r2SCAN run on indium zinc oxide (amorphous, 2 In per 1 Zn), O atom (bonded to 2 In and 1 Zn; 3.86 Å from the defect) at interstitial H (charge -1; as a hydroxyl; nearest metals In at 2.5 Å, In at 2.8 Å, In at 2.8 Å, In at 3.1 Å and In at 3.4 Å) (remark: not checked against measurements; a learned potential made the glass; metals trap two of the electrons, and in HSE06 such forms are almost never as stable as charge +1; includes a lasting rearrangement of the glass; without the cell's charged background, about 0.2 eV higher per unit of positive charge; with the core hole its sign may differ) finished: initial-state O 1s binding-energy shift (relative to its element's mean in the defect-free film) = -0.28 eV, initial-state O 1s binding-energy shift (relative to the same atom without the defect) = -0.18 eV
r2SCAN run on a-InGaZnO4 (cooling rate 270 K/ps), O atom (bonded to 2 Ga and 1 Zn; 3.44 Å from the defect) at interstitial H (charge -1; as a hydroxyl; nearest metals In at 2.7 Å, In at 2.8 Å, Ga at 3.2 Å, In at 3.5 Å and Zn at 3.5 Å) (remark: not checked against measurements; a learned potential made the glass; it may ionize in a larger cell; metals trap two of the electrons, and in HSE06 such forms are almost never as stable as charge +1; without the cell's charged background, about 0.2 eV higher per unit of positive charge; with the core hole its sign may differ) finished: initial-state O 1s binding-energy shift (relative to its element's mean in the defect-free film) = 0.14 eV, initial-state O 1s binding-energy shift (relative to the same atom without the defect) = -0.08 eV
r2SCAN run on indium gallium oxide (amorphous, 1 In per 1 Ga), O atom (bonded to 2 In and 2 Ga; 2.73 Å from the defect) at an O vacancy holding two H (charge 0; as two H on metals; the missing O was bonded to 1 In and 2 Ga; nearest metals Ga at 1.8 Å, In at 2.1 Å, Ga at 2.9 Å, Ga at 3.0 Å and Ga at 3.3 Å) (remark: not checked against measurements; a learned potential made the glass; includes a lasting rearrangement of the glass; with the core hole its sign may differ) finished: initial-state O 1s binding-energy shift (relative to its element's mean in the defect-free film) = -0.08 eV, initial-state O 1s binding-energy shift (relative to the same atom without the defect) = 0.09 eV
r2SCAN run on indium zinc oxide (amorphous, 1 In per 1 Zn), O atom (bonded to 3 In; 3.77 Å from the defect) at an O vacancy (charge +2; the missing O was bonded to 4 In; nearest metals In at 2.3 Å, In at 2.3 Å, In at 2.3 Å, In at 2.5 Å and In at 3.3 Å) (remark: not checked against measurements; a learned potential made the glass; the structure isn't a minimum in HSE06; includes a lasting rearrangement of the glass; without the cell's charged background, about 0.2 eV higher per unit of positive charge; with the core hole its sign may differ) finished: initial-state O 1s binding-energy shift (relative to its element's mean in the defect-free film) = -0.49 eV, initial-state O 1s binding-energy shift (relative to the same atom without the defect) = -0.06 eV